* TaSi₂ (P6₂22, #180), N bound to the Ta vacancy, N coordinated by 4 Si: DFT (r2SCAN) (remark: not checked against measurements) interstitial N–vacancy binding energy without zero-point correction (positive = attractive) 0.98 eV, E_bind(N_i–vacancy) incl. ZPE (attraction positive) 1.00 eV
* AlTa₂C (P6₃/mmc, #194), N bound to the Al vacancy, 3 Al and 2 Ta around the nitrogen atom: DFT (r2SCAN) (remark: not checked against measurements; a site further from the vacancy may bind it more) interstitial N–vacancy binding energy without zero-point correction (positive = attractive) -0.14 eV, E_bind(N_i–vacancy) incl. ZPE (attraction positive) -0.14 eV
* Re (P6₃/mmc, #194), one nitrogen atom captured by a single vacancy, N coordinated by 5 Re: r2SCAN+rVV10 on rescaled r2SCAN geometries (remark: not checked against measurements) interstitial N–vacancy binding energy without zero-point correction (positive = attractive) 0.99 eV, trapping energy of interstitial nitrogen at the vacancy (positive if trapping is favourable, including r2SCAN zero-point energy) 0.99 eV